Computed values

Within r2SCAN+rVV10, TiO₂ in the α-PbO₂ structure with 2 Ti replaced by Ga and 1 oxygen vacancy in a cell of 8 formula units (most favorable arrangement found, P1 symmetry, no external stress) (remark: not checked against measurements; the α-PbO2-type cell's phonons weren't tested) is found to have a length of the shortest cell axis of 4.516 Å, a length of the intermediate cell axis of 4.940 Å, a largest lattice constant of 5.477 Å, a cell volume per formula unit of 30.53 Å³ and a largest deviation of an atom from its ideal position of 0.37 Å.

a brookite TiO₂ supercell of 16 formula units with 2 Ti replaced by Lu and 1 O removed (most favorable arrangement found, P1 symmetry, no external stress) was studied in r2SCAN+rVV10 (remark: not checked against measurements; the brookite cell's phonons weren't tested), where its length of the shortest cell axis equals 5.204 Å, its length of the intermediate cell axis equals 5.525 Å, its largest lattice constant equals 9.359 Å, its cell volume per formula unit equals 33.63 Å³ and its largest deviation of an atom from its ideal position equals 0.48 Å.

TiO₂:In,Sb (α-PbO₂ type, 4 In_Ti + 4 Sb_Ti per 8 f.u.) (lowest-energy configuration in the search, zero-stress geometry, symmetry P2/c) was studied in r2SCAN+rVV10 (remark: not checked against measurements; the α-PbO2-type cell's phonons weren't tested), where its length of the shortest cell axis equals 4.806 Å, its length of the intermediate cell axis equals 5.222 Å, its largest lattice constant equals 5.747 Å, its cell volume per formula unit equals 36.02 Å³ and its largest deviation of an atom from its ideal position equals 0.17 Å.

Within r2SCAN+rVV10, substitutionally doped TiO₂ (α-PbO₂ prototype, 8 formula units) with Y occupying 1 of the Ti sites and Cl occupying 1 of the O sites (most favorable arrangement found, P1 symmetry, no external stress) (remark: not checked against measurements; the α-PbO2-type cell is partly reconstructed; functionals give different forms of the α-PbO2-type cell; the α-PbO2-type cell's phonons weren't tested) is found to have a length of the shortest cell axis of 4.809 Å, a length of the intermediate cell axis of 4.996 Å, a largest lattice constant of 5.605 Å, a cell volume per formula unit of 33.54 Å³ and a largest deviation of an atom from its ideal position of 0.83 Å.